First-principles data

Calculations on monoclinic ZrGeSiO6 (space group P2, monoclinic) with r2SCAN meta-GGA yield a mean bond length between the Zr site and its 4 nearest neighbours of 1.951 Å.
With DFT (PBE), we obtain for monoclinic ZrLi5P3 (space group C2/c, monoclinic) a mean bond length between the Zr site and its 4 nearest neighbours of 2.523 Å.